First-principles data

Q: What does GAM give for ordered In0.8Ga0.2Sb0.4As0.6 (#8) (+1% (100) biaxial strain)?
A: The calculated band gap is 0.0 eV.